Simulation summary

- monoclinic potassium hexabromotellurate (K2TeBr6) (space group P21/c), I_Br (site 2 of 3), 1 in 24: hybrid DFT (HSE06) energy of substitution 0.39 eV
- rhombohedral lead metastannate (PbSnO3) (space group R-3), Sb_Sn, 1 in 8: DFT (r2SCAN) (remark: doubtful) energy of substitution 2.28 eV
- orthorhombic HfZr2Ti5N4 (space group Pmm2), O_N (next to 1 Hf and 5 Ti), 1 in 12: DFT-PBEsol energy of substitution -1.48 eV
- cubic Mg6SiO8 (space group Fm-3m), Al_Mg, 1 in 12: DFT (r2SCAN) energy of substitution 3.55 eV
- monoclinic Hf4ZrS5Se5 (space group Cm), Bi_Se (site 5 of 5), 1 in 10: TM (remark: doubtful: it includes the strain energy of another functional's geometry) energy of substitution 2.58 eV
- orthorhombic BaSn2O3 (space group Pca21), N_O (site 2 of 3), 1 in 12: hybrid DFT (HSE06) (remark: doubtful: it includes the strain energy of another functional's geometry) energy of substitution 4.28 eV
- La4Cu2O (space group I4/mmm), F substituting for O, 1 in 5: r²SCAN+D4 energy of substitution 0.53 eV
- orthorhombic Ca5Zn3 (space group Fmmm), Ni_Zn (8-fold site), 1 in 12: DFT-PBEsol (remark: doubtful) energy of substitution 0.63 eV